Computed values

Task: estimate the DFT (r2SCAN) result for Ti5VPd3 (Fmm2, #42).
Answer: mean interatomic distance between vanadium and its 14 nearest neighbouring atoms 2.903 Å

Task: estimate the DFT (r2SCAN) result for Ti5VAg8 (Cmmm, #65) (remark: not the ground state; doubtful).
Answer: mean interatomic distance between vanadium and its 14 nearest neighbouring atoms 2.970 Å

Task: estimate the DFT (r2SCAN) result for Li3Nb2VCo3Al3 (Cc, #9).
Answer: mean interatomic distance between vanadium and its 14 nearest neighbouring atoms 2.703 Å

Q: What does DFT (r2SCAN) give for Ta2V4FeIr (Pm, #6)?
A: The mean interatomic distance between vanadium and its 14 nearest neighbouring atoms is 2.811 Å and the mean interatomic distance between tantalum and its 14 nearest neighbouring atoms is 2.819 Å.